Simulation summary

Crystal; Symmetry; Functional; Average distance d_avg from Ga to the 14 nearest atoms [Å]
Ga2Ru8TaZr5; P2/m; DFT-r2SCAN; 2.926